Simulation summary

Q: What does ωB97M-V//r2SCAN+rVV10 give for hydroxylated monoclinic HfO2(-111) (2.3 terminal OH and 2.3 bridging OH per nm²) with adsorbed BH3 (associative (non-dissociative) adsorption at 0.76 nm⁻²) (remark: not checked against measurements; counts from the monomer, though the vapour can be largely dimers)?
A: The E_slab+ads − E_slab − E_ads,free is -1.97 eV.

Q: What does r²SCAN give for Sn migration by the vacancy mechanism in diamond cubic Si in Fd-3m (path: the lowest for long-range travel, on Si's site, paired with a vacancy of Si, charge -1) (remark: this method missed its lab check)?
A: The diffusion barrier at -1.5% volume change under isotropic (hydrostatic) strain is 1.406 eV, the diffusion barrier at +1.5% volume change under isotropic (hydrostatic) strain is 1.482 eV, the migration energy at -2% biaxial strain in the (001) plane for the most favorable orientation is 1.299 eV, the migration energy at +2% biaxial strain in the (001) plane for the most favorable orientation is 1.485 eV, the diffusion barrier for the most favourable orientation under uniaxial [110] loading, strain -1% is 1.421 eV and the diffusion barrier for the most favourable orientation under uniaxial [110] loading, strain +1% is 1.461 eV.

Task: estimate the r2SCAN-D4/SMD//B3LYP-D4 result for the reaction of H3O⁺(aq) with the InAs model cluster InCl2(H2O)-AsH2 that hydrolyzes the In–As bond (3 more waters included explicitly, 1 mol dm⁻³ etchant, proceeds by hydrolysis) (remark: this method missed its lab check; includes the metal's uptake of water; the metal may hold too few waters).
Answer: relative Gibbs energy of the pre-reactive complex (25 °C, separated reactants as zero) 26.3 kJ mol⁻¹, Gibbs energy at 25 °C of the hydrogen-transfer transition state TS1 with respect to the infinitely separated reactants 65.2 kJ mol⁻¹, free energy of the intermediate with respect to the isolated reactants at 25 °C (bond unbroken, no new group on the metal center except water) 18.8 kJ mol⁻¹ and product-complex free energy at 25 °C, referenced to the free reactants 20.3 kJ mol⁻¹

Q: What does rev-vdW-DF2 give for solid W(C5H5)(CF3)(CO)3 (CF3 has SMILES F[C-](F)F) (molecular crystal, space group P1, 1 formula unit per primitive cell, hypothetical packing copied from the Mo analogue) (remark: this method missed its lab check on differences between like compounds)?
A: The ZPE(gas) − ZPE(crystal) is -2.4 kJ mol⁻¹.